DFT results

* one Ta atom replacing one Si atom 1.5 Å under the Si-terminated (111) face of CoSi2: BEEF-vdW on rescaled rev-vdW-DF2 geometries (remark: the same calculation in rev-vdW-DF2 missed its lab check on pure metals; the thin clean slab is slightly more stable with its upper planes slid) substitutional energy of Ta at the Si site (μ_Ta and μ_Si from the pure solids) 0.58 eV, segregation energy relative to the equivalent site 6.1 Å below the surface (negative if this site is favored) 0.01 eV
* Cu in place of one Pd atom 4.5 Å below the Pd(111) surface: rev-vdW-DF2 (remark: this method missed its lab check on pure metals) substitutional energy of Cu at the Pd site (μ_Cu and μ_Pd from the pure solids) -0.25 eV
* Ni in place of one Si atom 3.1 Å below the Ni-terminated δ-Ni2Si(100) surface, b < a < c setting: rev-vdW-DF2 (remark: this method missed its lab check on pure metals; the clean slab may be magnetic) formation energy of substitutional Ni with respect to elemental solid Si and ferromagnetic bulk Ni 2.07 eV
* substitutional Ge at a lattice site 2.3 Å below the stepped Mo(321) surface: BEEF-vdW on rescaled rev-vdW-DF2 geometries (remark: the same calculation in rev-vdW-DF2 missed its lab check on pure metals) substitutional energy of Ge at the Mo site (μ_Ge and μ_Mo from the pure solids) 0.25 eV, segregation energy relative to the equivalent site 4.0 Å below the surface (negative if this site is favored) 0.09 eV
* Zn in place of one Ti atom 1.0 Å below the Si-terminated C54-TiSi2(111) surface, axes a < b < c: r²SCAN+rVV10 on rescaled rev-vdW-DF2 geometries (remark: the same calculation in rev-vdW-DF2 missed its lab check on pure metals; the clean surface is partly reconstructed) substitutional energy of Zn at the Ti site (μ_Zn and μ_Ti from the pure solids) 2.32 eV, segregation energy relative to the equivalent site 4.7 Å below the surface (negative if this site is favored) -1.30 eV
* W substituting for one Nb atom in the first layer of the Nb(110) surface: RPBE on rescaled rev-vdW-DF2 geometries (remark: the same calculation in rev-vdW-DF2 missed its lab check on pure metals) substitutional energy of W at the Nb site (μ_W and μ_Nb from the pure solids) 0.42 eV, segregation energy relative to the equivalent site 4.6 Å below the surface (negative if this site is favored) 0.51 eV
* substitutional Zn at the Ta site 3.3 Å below the Si-terminated TaSi2(10-12) surface: r²SCAN+rVV10 on rescaled rev-vdW-DF2 geometries (remark: the same calculation in rev-vdW-DF2 missed its lab check on pure metals) substitutional energy of Zn at the Ta site (μ_Zn and μ_Ta from the pure solids) 3.39 eV, segregation energy relative to the equivalent site 4.2 Å below the surface (negative if this site is favored) -0.57 eV
* La_Ta substitutional defect in amorphous TaN, avg. over sites: r2SCAN meta-GGA (remark: not checked against measurements; a learned potential made the glass) E_sub (vs. bulk La and bulk Ta) 1.07 eV
* Zn in place of one Rh atom 0.5 Å below the Si-terminated MnP-type RhSi(011) surface, axes b < a < c: BEEF-vdW on rescaled rev-vdW-DF2 geometries (remark: the same calculation in rev-vdW-DF2 missed its lab check on pure metals) substitutional energy of Zn at the Rh site (μ_Zn and μ_Rh from the pure solids) 1.59 eV, segregation energy relative to the equivalent site 3.3 Å below the surface (negative if this site is favored) -0.33 eV
* one In atom filling a monovacancy 1.2 Å beneath the Rh(110) surface: BEEF-vdW on rescaled rev-vdW-DF2 geometries (remark: the same calculation in rev-vdW-DF2 missed its lab check on pure metals) substitution energy of In for Rh (In referenced to gas-phase InH3 minus 3/2 H2, Rh to solid Rh) -2.83 eV, segregation energy relative to the equivalent site 5.2 Å below the surface (negative if this site is favored) -0.51 eV
* one Mg atom filling a monovacancy 2.2 Å beneath the Ta(110) surface: rev-vdW-DF2 (remark: this method missed its lab check on pure metals; run without spin, though it may be magnetic) substitutional energy of Mg at the Ta site (μ_Mg and μ_Ta from the pure solids) 1.33 eV, segregation energy relative to the equivalent site 4.6 Å below the surface (negative if this site is favored) 0.26 eV
* single In-for-Al substitution 4.2 Å under the mixed Al–Ni termination of NiAl(110): RPBE on rescaled rev-vdW-DF2 geometries (remark: the same calculation in rev-vdW-DF2 missed its lab check on pure metals) substitution energy of In for Al (In referenced to gas-phase InH3 minus 3/2 H2, Al to solid Al) -0.13 eV